DFT results

| Compound | System | Theory | Remark | Result |
|---|---|---|---|---|
| a-InZnO (In:Zn = 2:1) | O atom (bonded to 3 In and 1 Zn at 2.11 to 2.16 Å), no defects, quench #3 | DFT (r2SCAN) | such values missed their lab check; a learned potential made the glass | quadrupole coupling C_Q of ¹⁷O -2.27 MHz; field-gradient asymmetry η 0.66 |
| a-GaZnO (Ga:Zn = 1:5) | O atom (of a hydroxyl; neighbours Ga at 1.87 Å (which has 4 O), Zn at 2.16 Å (5 O); H at 0.971 Å; 0.97 Å from the defect) at interstitial H (charge -1; as a hydroxyl; nearest metals Ga at 2.3 Å, Zn at 2.6 Å, Zn at 2.7 Å, Ga at 2.7 Å and Ga at 3.4 Å) | HSE06 on r2SCAN geometries | such values missed their lab check; a learned potential made the glass; metals trap two of the electrons, and in HSE06 such forms are almost never as stable as charge +1 | quadrupole coupling C_Q of ¹⁷O -6.69 MHz; field-gradient asymmetry η 0.52 |
| a-GaZnO (Ga:Zn = 1:2) | O atom (bonded to 1 Ga and 2 Zn; to 1 Ga and 3 Zn without the defect; 1.71 Å from the defect) at interstitial H (charge +1; as a hydroxyl; nearest metals Zn at 2.3 Å, Zn at 2.4 Å, Ga at 2.5 Å, Zn at 2.8 Å and Zn at 3.0 Å) | DFT (r2SCAN) | such values missed their lab check; a learned potential made the glass | quadrupole coupling C_Q of ¹⁷O 3.51 MHz; field-gradient asymmetry η 0.40 |
| a-InZnO (In:Zn = 1:5) | O atom (bonded to 4 Zn; 2.95 Å from the defect) at an O vacancy holding one H (charge +1; as H on metal; the missing O was bonded to 4 Zn; nearest metals Zn at 1.9 Å, Zn at 2.0 Å, Zn at 2.1 Å, Zn at 2.1 Å and Zn at 3.5 Å) | DFT (r2SCAN) | such values missed their lab check; a learned potential made the glass | quadrupole coupling C_Q of ¹⁷O 2.27 MHz; field-gradient asymmetry η 0.67 |
| amorphous 1:2:1 indium-gallium-zinc oxide | O atom (bonded to 3 In; 3.01 Å from the defect) at interstitial H (charge +1; as a hydroxyl; nearest metals Zn at 2.4 Å, Ga at 2.4 Å, In at 2.6 Å, In at 2.6 Å and In at 2.7 Å) | LAK on r2SCAN geometries | such values missed their lab check; a learned potential made the glass | quadrupole coupling C_Q of ¹⁷O 4.77 MHz |
| a-InGaO (In:Ga = 3:1) | O atom (bonded to 3 In; 2.84 Å from the defect) at an O vacancy holding one H (charge -1; as H on metal; the missing O was bonded to 3 In and 1 Ga; nearest metals In at 2.1 Å, In at 2.2 Å, Ga at 2.5 Å, In at 2.7 Å and In at 3.6 Å) | DFT (r2SCAN) | such values missed their lab check; a learned potential made the glass; it may ionize in a larger cell; metals trap two of the electrons, and in HSE06 such forms are almost never as stable as charge +1 | quadrupole coupling C_Q of ¹⁷O 5.20 MHz; field-gradient asymmetry η 0.53 |
| amorphous In-Ga-Zn oxide (In:Ga:Zn = 3:1:2) | O atom (bonded to 2 In and 1 Zn; 3.04 Å from the defect) at an O vacancy (charge +2; the missing O was bonded to 2 In, 1 Ga and 1 Zn; nearest metals In at 1.9 Å, Ga at 2.0 Å, In at 2.6 Å, In at 2.9 Å and Zn at 3.2 Å) | DFT (r2SCAN) | such values missed their lab check; a learned potential made the glass; includes a lasting rearrangement of the glass | quadrupole coupling C_Q of ¹⁷O 4.29 MHz; field-gradient asymmetry η 0.12 |
| amorphous 2:1:2 indium-gallium-zinc oxide | O atom (bonded to 2 In, 1 Ga and 1 Zn at 1.92 to 2.22 Å), no defects, quench #7 | HSE06 on r2SCAN geometries | such values missed their lab check; a learned potential made the glass | quadrupole coupling C_Q of ¹⁷O -2.47 MHz |